First-principles data

compound & symmetry & method & remark & result \\
\hline
hexagonal AlMnS7Sm3 & P6_3 & r²SCAN & - & E_form -1.97 eV atom⁻¹ \\
orthorhombic AlInO4Zn & Cmcm & r²SCAN & - & Δa/a0 in percent at a ΔV/V0 of 1% 0.47; per cent change in b-axis length for a unit-cell volume change of 1 per cent 0.28; percent change in lattice parameter c per 1% change in volume 0.25 \\
monoclinic O3PbTi & P2/c & r²SCAN & - & constant-volume specific heat (Cv, 298 K) 0.327 J g⁻¹ K⁻¹ \\
mullite-type Bi2Fe2Ga2O9 & - & r²SCAN+U & has imaginary modes; without LO-TO splitting & highest phonon wavenumber at q = 0 (without LO–TO splitting) 867 1/cm \\